Computed values

We ran DFT (r2SCAN) on CaLa2YCo [P4/mmm] and found that its net magnetic moment is 0.00 μB/atom.

We ran r²SCAN+U on SrAg2MnV2O8 [C2/c] and found that its net magnetic moment is 0.36 μB/atom.

We ran DFT (r2SCAN) on Ca2MnRh3As4 [P-4m2] and found that its net magnetic moment is 0.00 μB/atom.

We ran DFT (r2SCAN) on Ni8Ge [I4/mmm] and found that its net magnetic moment is 0.46 μB/atom.

When Ag2CuAlS4 [I-4] is calculated with DFT (r2SCAN), the net magnetic moment is 0.06 μB/atom.

We ran r²SCAN+rVV10 on Rb3Sr2US6 [C2/m] and found that its net magnetic moment is 0.08 μB/atom.

We ran DFT (r2SCAN) on Co2Ni3 [Fdd2] and found that its net magnetic moment is 1.19 μB/atom.

When Pb4CrSb3O13 [R3m] is calculated with r²SCAN+U, the net magnetic moment is 0.00 μB/atom.